Li4NpO5 in I4/m, tetragonal; SevenNet-0 (machine-learned potential); elastic tensor component C44: 48.69 GPa; Poisson's ratio (Hill): 0.264; v_L (polycrystal): 5.044 km/s; v_t (polycrystal): 2.857 km/s; Debye temperature Θ_D from the average sound velocity: 437.0 K